Computed values

[GGA-PBEsol] CsCrSe2 in R-3m (remark: doubtful): electron effective mass m* = 0.50 m_0
[PBEsol+DMFT] Mg₂Ni₃Si Laves phase: theoretical band gap Eg = 0.00 eV